First-principles data

DD-PBE0 on HSE06 geometries run on h-BN in P6₃/mmc, Mg–vacancy defect pair (Mg_B–v_N), at the measured lattice, charge -1, spin 1/2, about Cs symmetry, nucleus: B with 2 N at 1.46 to 1.55 Å, with the most spin, mean of 2 alike finished: isotropic ¹¹B hyperfine coupling a = 16.4 MHz, axial ¹¹B hyperfine coupling b (A∥ = a + 2b) = 16.8 MHz, quadrupole coupling eQVzz/h of ¹¹B = 2.07 MHz, net spin on the atom (in its Voronoi cell) = 0.286 electrons